Calculated properties

MoCa2O5 [C2, no. 5] (under 9 GPa) was studied in r²SCAN, where its lowest q = 0 optical phonon frequency ν_opt (minus sign if imaginary) equals 160.3 cm⁻¹.

Within PET-OMAD-S+D3(BJ) (machine-learned potential), SnSrO3 [Imma, no. 74] (+6.75% shear deformation between [001] and [100]) is found to have a strain-induced change in total energy of 10.39 meV per atom and a shear stress component of 3.936 GPa.

ZnCa3RbPAs2 [Pmm2, no. 25] was studied in PBEsol (remark: doubtful: the gap is so narrow that the bands may be inverted), where its conduction-band effective mass equals 0.21 m_e.

Sr2SiAl7 [P-4m2, no. 115] was studied in PBEsol, where its electrical resistivity at 300 K equals 32 micro-ohm cm.

Within PBEsol, Sn3Si2Ge [Cm, no. 8] is found to have a volume of 27 Å3/atom.

Within HSEsol, BaAu2Si2 [Fmmm] is found to have a N(E) within ~0.4 eV of EF of 0.306 states/eV per atom.

ZnLaGe [Imma, no. 74] was studied in r²SCAN, where its crystal density equals 6.565 g/cm3, its average nearest-neighbor distance equals 2.715 angstrom, its a-axis lattice constant equals 4.271 angstrom, its b equals 8.843 angstrom, its lattice parameter c equals 7.418 angstrom and its avg. NN distance at the Ge site (4 neighbors) equals 2.708 angstrom.

Within PBEsol, NbAlBa2O6 [Fm-3m, no. 225] ([111] axis strained uniaxially by -2.4%) is found to have an εs of 25.